Simulation summary

barium tungsten oxide (Ba4W3O12) [R-3m] / DFT-r2SCAN / density: 8.08 g/cm³ / energy above competing phases: 39 meV/atom / cohesive energy: 6.31 eV/atom / states at Fermi level: 0.25 per eV per atom
potassium bismuth hafnium sulfide (K3Bi3HfS8) [R-3m] / G0W0 with spin-orbit coupling / calculated band gap: 1.75 eV
CuAu-ordered AgInSe2 / r²SCAN+rVV10 / bulk modulus: 55 GPa [experiment: AgInSe2 (chalcopyrite, I-42d): bulk modulus 42 GPa]
magnesium aluminum tin nitride (MgAl2SnN4) [P-421c] / DFT-r2SCAN / bulk modulus: 166 GPa
mercury zinc oxide (HgZn6O7) [P21] / r²SCAN+rVV10 / shear modulus: 35 GPa / Young's modulus: 96 GPa
AlHgO6ScSi [C2] / DFT-r2SCAN / bulk modulus: 111 GPa
uranium hafnium carbide (UHf3C4) [Cmmm] / DFT-PBEsol / bulk modulus: 242 GPa
scandium hafnium nitride (Sc4Hf3N8) [I4/mmm] / DFT-r2SCAN / calculated band gap: 0.00 eV
silica sodalite (O2Si), element: O / r²SCAN, with a core hole / mean O 1s binding energy with a core hole: 530.06 eV / range of the O 1s binding energies over the sites: 0.00 eV
Cu2GeSe2Te [Imm2] / DFT-r2SCAN / bulk modulus: 63 GPa
Mg2V5B12 [R-3m] / DFT-PBEsol / shear modulus: 140 GPa / Young's modulus: 345 GPa
Ag2O7Si3 [Cmc21] / DFT-HSE06 / calculated least direct gap: 3.38 eV / calculated band gap with spin-orbit coupling: 3.04 eV
NaAg3Hg2Ge2S8 [P-4] / DFT-r2SCAN / net magnetic moment: 0.00 μB per atom
CdGe2O6Zn [C2/c] / DFT-r2SCAN / bulk modulus: 119 GPa
As4Mg2SiSn [I-4] / r²SCAN+rVV10 / elongation of the equilibrium shape: 1 / flatness of the equilibrium shape: 1.06 / share of the equilibrium shape on its main form of face: 35 % / mean surface energy of the equilibrium shape: 0.84 J/m² / formation energy of a 5 nm particle: -0.234 eV per atom / sphericity of the equilibrium shape: 0.94
beryllium phosphide (BeP2) [I41/amd] / r²SCAN+rVV10 / net magnetic moment: 0.00 μB per atom